Ta<sub>2</sub>S<sub>5</sub> (Cmmm, no. 65), under an applied pressure of 4.5 GPa; GGA-PBEsol; calculated band gap: 0.00 eV